DFT results

Calculations on CaZn2Ge2 (space group C2/m, no. 12) with r²SCAN yield an ε_2^inter(0.5 eV) of 8.0, an ε_2^inter(0.75 eV) of 15, an ε_2^inter(1 eV) of 28, an ε_2^inter(1.25 eV) of 29, an ε_2^inter(1.5 eV) of 30 and an ε_2^inter(2 eV) of 30.
With r²SCAN, we obtain for Y5CuZn4 (space group P4/mmm) an ε_2^inter(0.5 eV) of 32, an ε_2^inter(0.75 eV) of 20, an ε_2^inter(1 eV) of 17, an ε_2^inter(1.25 eV) of 16, an ε_2^inter(1.5 eV) of 17 and an ε_2^inter(2 eV) of 15.
With r²SCAN, we obtain for CoAu3Al6 (space group P3m1, no. 156) an ε_2^inter(0.5 eV) of 22, an ε_2^inter(0.75 eV) of 19, an ε_2^inter(1 eV) of 25, an ε_2^inter(1.25 eV) of 21, an ε_2^inter(1.5 eV) of 19 and an ε_2^inter(2 eV) of 24.
Calculations on Ni2ZnGa (space group P4/mmm, no. 123) with r²SCAN yield an ε_2^inter(0.5 eV) of 25, an ε_2^inter(0.75 eV) of 14, an ε_2^inter(1 eV) of 10, an ε_2^inter(1.25 eV) of 11, an ε_2^inter(1.5 eV) of 13 and an ε_2^inter(2 eV) of 11.
Calculations on Sc6Co2Ge (space group Immm, no. 71) with r²SCAN yield an ε_2^inter(0.5 eV) of 49, an ε_2^inter(0.75 eV) of 45, an ε_2^inter(1 eV) of 37, an ε_2^inter(1.25 eV) of 29, an ε_2^inter(1.5 eV) of 27 and an ε_2^inter(2 eV) of 21.
Calculations on ZrCuGeAs (space group P4/nmm, no. 129) with r²SCAN yield an ε_2^inter(3 eV) of 20 and an ε_2^inter(5 eV) of 9.9.
Calculations on TiPd2 (space group I4/mmm, no. 139) with r²SCAN yield an ε_2^inter(3 eV) of 28 and an ε_2^inter(5 eV) of 8.3.
Calculations on Fe2RhGa (space group F-43m, no. 216) with r²SCAN yield an ε_2^inter(0.5 eV) of 50, an ε_2^inter(0.75 eV) of 24, an ε_2^inter(1 eV) of 11, an ε_2^inter(1.25 eV) of 11, an ε_2^inter(1.5 eV) of 31 and an ε_2^inter(2 eV) of 22.